[DFT-HSE06] CoAl₂ (Fm-3m): elastic constant C44 = 47.30 GPa, Poisson's ratio (Hill average) = 0.322, longitudinal speed of sound in a polycrystal = 6.789 km/s, transverse speed of sound in a polycrystal = 3.482 km/s, elastic Debye temperature = 475.5 K
[DFT (LDA)] Al4P2AsSb (R3m), +3% biaxial strain in the (0001) plane, other dimensions held: energy relative to the unstrained cell = 21.52 meV/atom, mean in-plane stress, positive in tension = 4.803 GPa
[PBEsol+D4+SOC] RbK4AuSb2 (R-3m) (remark: without LO-TO splitting): highest zone-center phonon = 177 cm-1
[HSE06+BSE] LiZnPSe₄ (I-4), keeping the LiZnPS₄ lattice: refractive index at 589 nm with excitons = 2.847
[rev-vdW-DF2] PbF₄ (I4/mmm) (remark: doubtful): lattice constant c = 8.001 Å [measured: a = 4.247, c = 8.03 Å (SnF4 type)]
[MACE-MPA-0 (machine-learned potential)] Ce₂O₂Te (P-3m1): elastic constant C44 = 61.23 GPa, Poisson's ratio (Hill average) = 0.251, longitudinal speed of sound in a polycrystal = 4.497 km/s, transverse speed of sound in a polycrystal = 2.592 km/s, elastic Debye temperature = 310.7 K
[DFT-PBEsol] Ti₃PbB (Pm-3m), keeping the Ti₃GaB lattice (remark: without LO-TO splitting): highest zone-center phonon = 728 cm-1
[DFT-HSE06] Sr₂Fe₂OSe₂F₂ (I4/mmm), pressure: 12 GPa: largest spin moment on one atom = 3.458 μB
[MS-B86bl] Mn (R-3m), (0001) in-plane biaxial strain of -2%: density of states within about 0.2 eV of the Fermi level = 1.279 states/eV per atom, mean Fermi velocity = 3.122 10⁵ m/s, energy relative to the unstrained cell = 17.65 meV/atom, mean in-plane stress, positive in tension = -12.79 GPa
[DFT-r2SCAN] TiSiC2 (P63mc): electron effective mass = 0.41 m_e
[DFT-HSE06] MgRuSn (Pmmm), keeping the MgRuGa lattice: computed band gap = 0.00 eV
[PET-OMAD-S (machine-learned potential)] SnPtSe₄ (P2/m): volume = 23.6 Å³/atom